Computed values

| Formula | Symmetry | Case | Method | Mean atomic volume [Å^3/atom] |
|---|---|---|---|---|
| ordered Ga0.25Al0.75As0.25Sb0.75 | R3m | -1.5% [1-100] uniaxial strain | r²SCAN | 27 |
| Cs5RbAu4I2 | C2/m | - | HSE06 | 53 |
| Hg6SSe4Te | P3m1 | - | PBEsol | 29 |
| Ta4AlSi | I422 | - | r²SCAN | 17 |